compound  space group  system  theory  remark  result
HfN  Fm-3m  He migration by the interstitial mechanism, under 1 bar of He, as if the solution stayed dilute and no compound formed  RPBE + harmonic transition-state theory on rescaled r2SCAN geometries and vibrations  not checked against measurements  log10 of the permeability in atoms/(m s) (100 °C) -58.7; log10 of the permeability in atoms/(m s) (400 °C) -25.4; log10 of the permeability in atoms/(m s) (800 °C) -9.9
hafnium monocarbide  Fm-3m  chlorine diffusing interstitially, Cl replacing C at rest, the C atom kicked out, gas reference HCl and H2 at 1 bar each, dilute, no compounds formed  r2SCAN+rVV10 + harmonic transition-state theory on rescaled r2SCAN geometries and vibrations  not checked against measurements; a lower path may have been missed  log10 of the permeability in atoms/(m s) (100 °C) -124.2; log10 of the permeability in atoms/(m s) (400 °C) -61.4; log10 of the permeability in atoms/(m s) (800 °C) -32.1
W  Pm-3n  S migration by the interstitial mechanism, under 1 bar of S2, as if the solution stayed dilute and no compound formed  RPBE + harmonic transition-state theory on rescaled r2SCAN geometries and vibrations  not checked against measurements  log10 of the permeability in atoms/(m s) (100 °C) -40.8; log10 of the permeability in atoms/(m s) (400 °C) -14.9; log10 of the permeability in atoms/(m s) (800 °C) -2.8
elemental silver  Fm-3m  chlorine diffusing interstitially, p(HCl) = p(H2) = 1 bar, assuming a dilute solution and no compound formation  r2SCAN+rVV10 + harmonic transition-state theory on rescaled r2SCAN geometries and vibrations  not checked against measurements  log10 of the permeability in atoms/(m s) (100 °C) -27.3; log10 of the permeability in atoms/(m s) (400 °C) -7.3; log10 of the permeability in atoms/(m s) (800 °C) 2.0
ScAl  Pm-3m  Ar migration by the interstitial mechanism, under 1 bar of Ar, as if the solution stayed dilute and no compound formed  RPBE + harmonic transition-state theory on rescaled r2SCAN geometries and vibrations  not checked against measurements; the whole cell distorts at a saddle, so it may depend much on the cell's size  log10 of the permeability in atoms/(m s) (100 °C) -93.6; log10 of the permeability in atoms/(m s) (400 °C) -44.8; log10 of the permeability in atoms/(m s) (800 °C) -22.0
palladium  Fm-3m  phosphorus diffusing interstitially, exposed to P2 at 1 bar, extrapolated from infinite dilution, ignoring compound formation  PBEsol + harmonic transition-state theory on rescaled r2SCAN geometries and vibrations  not checked against measurements; run without spin, though r2SCAN would give the crystal moments; beyond the dilute limit, so only a formal value  log10 of the permeability in atoms/(m s) (100 °C) 27.0; log10 of the permeability in atoms/(m s) (400 °C) 23.1; log10 of the permeability in atoms/(m s) (800 °C) 21.3
RuTi  Pm-3m  nitrogen diffusing interstitially, p(NH3) = p(H2) = 1 bar, assuming a dilute solution and no compound formation  RPBE + harmonic transition-state theory on rescaled r2SCAN geometries and vibrations  not checked against measurements  log10 of the permeability in atoms/(m s) (100 °C) -10.2; log10 of the permeability in atoms/(m s) (400 °C) 5.0
iridium monosilicide  Pnma  iodine diffusing interstitially, I on the Si site with that atom kicked out in the ground state, along the fastest diffusion direction, [001], HI and H2 at 1 bar each, assuming a dilute solution and no compound formation  RPBE + harmonic transition-state theory on rescaled r2SCAN geometries and vibrations  not checked against measurements; the lowest interstitial has a host atom off its site, which may take a high barrier to reach; the small cell strains the interstitial, raising its energy; the small cell strains the saddle, raising its energy; one saddle of the network is mostly a move of host atoms, with an assumed prefactor; a lower path may have been missed; reaching this path from the most stable site may cost more  log10 of the permeability in atoms/(m s) (100 °C) -98.2; log10 of the permeability in atoms/(m s) (400 °C) -47.0; log10 of the permeability in atoms/(m s) (800 °C) -23.3
Nb  Im-3m  F migration by the interstitial mechanism, under 1 bar each of HF and H2, as if the solution stayed dilute and no compound formed  r2SCAN + harmonic transition-state theory  not checked against measurements  log10 of the permeability in atoms/(m s) (100 °C) 4.1; log10 of the permeability in atoms/(m s) (400 °C) 10.1; log10 of the permeability in atoms/(m s) (800 °C) 13.0
tungsten mononitride  Pm-3m  chlorine diffusing interstitially, Cl replacing N at rest, the N atom kicked out, gas reference Cl2 at 1 bar, dilute, no compounds formed  PBEsol + harmonic transition-state theory on rescaled r2SCAN geometries and vibrations  not checked against measurements; the lowest interstitial has a host atom off its site, which may take a high barrier to reach; in the undisturbed crystal it would dissolve less, bind to vacancies much more strongly and perhaps move faster; one saddle of the network is mostly a move of host atoms, with an assumed prefactor; a lower path may have been missed  log10 of the permeability in atoms/(m s) (100 °C) -89.3; log10 of the permeability in atoms/(m s) (400 °C) -42.0; log10 of the permeability in atoms/(m s) (800 °C) -20.0
zirconium diboride  P6/mmm  oxygen diffusing interstitially, parallel to the (001) plane, where diffusion is fastest, p(O2) = 1 bar, dilute limit, compound formation neglected  RPBE + harmonic transition-state theory on rescaled r2SCAN geometries and vibrations  not checked against measurements  log10 of the permeability in atoms/(m s) (100 °C) -20.9; log10 of the permeability in atoms/(m s) (400 °C) -3.9; log10 of the permeability in atoms/(m s) (800 °C) 4.2
vanadium monocarbide  Fm-3m  oxygen diffusing interstitially, O replacing C at rest, the C atom kicked out, gas reference H2O and H2 at 1 bar each, dilute, no compounds formed  RPBE + harmonic transition-state theory on rescaled r2SCAN geometries and vibrations  not checked against measurements; run without spin, though r2SCAN would give the crystal moments; a lower path may have been missed  log10 of the permeability in atoms/(m s) (100 °C) -63.8; log10 of the permeability in atoms/(m s) (400 °C) -26.0; log10 of the permeability in atoms/(m s) (800 °C) -8.3
niobium(IV) carbide  Fm-3m  nitrogen diffusing interstitially, exposed to N2 at 1 bar, extrapolated from infinite dilution, ignoring compound formation  r2SCAN + harmonic transition-state theory  not checked against measurements; the defect's cell may have distorted, which slightly raises its energy; the barrier differs much at the rougher settings that chose the path  log10 of the permeability in atoms/(m s) (100 °C) -45.4; log10 of the permeability in atoms/(m s) (400 °C) -17.1; log10 of the permeability in atoms/(m s) (800 °C) -3.9
tungsten carbide  P-6m2  oxygen diffusing interstitially, direction of maximum diffusivity, only weakly anisotropic, in 1 bar O2, extrapolated from the dilute limit ignoring compound formation  r2SCAN + harmonic transition-state theory  not checked against measurements; a lower path may have been missed  log10 of the permeability in atoms/(m s) (100 °C) -48.7; log10 of the permeability in atoms/(m s) (400 °C) -18.9; log10 of the permeability in atoms/(m s) (800 °C) -5.0
MoP  P-6m2  Cl migration by the interstitial mechanism, on the way Cl takes a site of P and pushes that atom out, in the fastest direction, along [001], under 1 bar each of HCl and H2, as if the solution stayed dilute and no compound formed  r2SCAN + harmonic transition-state theory  not checked against measurements; the small cell strains the saddle, raising its energy; one saddle of the network is mostly a move of host atoms, with an assumed prefactor; reaching this path from the most stable site may cost more  log10 of the permeability in atoms/(m s) (100 °C) -118.6; log10 of the permeability in atoms/(m s) (400 °C) -58.0; log10 of the permeability in atoms/(m s) (800 °C) -29.8
Ti2AlN  P63/mmc  fluorine diffusing interstitially, along the fastest axis, parallel to the (001) plane, HF and H2 partial pressures of 1 bar each, dilute-solution approximation, compound formation neglected  r2SCAN+rVV10 + harmonic transition-state theory on rescaled r2SCAN geometries and vibrations  not checked against measurements; one saddle of the network is mostly a move of host atoms, with an assumed prefactor  log10 of the permeability in atoms/(m s) (100 °C) 1.5; log10 of the permeability in atoms/(m s) (400 °C) 8.8; log10 of the permeability in atoms/(m s) (800 °C) 12.3